Computed values

GaPtRuMg in #216 / r2SCAN / unscreened intraband plasma energy: 5.95 eV / lowest plasmon energy: 18.97 eV / solar absorptance α_s (opaque): 43 % / VLT (10 nm film): 30 % / ⟨ε_2^inter⟩ (800–2500 nm): 14
AgAu6Sn2 in C2/m / r2SCAN / unscreened intraband plasma energy: 5.86 eV / smallest principal value of unscreened ħω_p: 4.94 eV / quasi-static Q_LSPR (−ε_1/ε_2) at 633 nm: 0.91 / solar absorptance α_s (opaque): 25 % / VLT (10 nm film): 24 % / hyperbolic window width: 0.00 eV